antipolar orthorhombic (Pbca) Hf0.5Zr0.5O2 with Ba on 3.12% of the cation sites and compensating vacancies on 1.56% of the O sites, clamped to the polar phase's (001) plane at +2% biaxial strain, in its own lowest orientation, one quasi-random Zr16Hf15BaO63 cell by r2SCAN+rVV10 => effective coordination number of Ba 7.4, average bond length of Ba 2.648 Å, effective coordination number of Hf 6.6, average bond length of Hf 2.139 Å, effective coordination number of Zr 6.6, average bond length of Zr 2.157 Å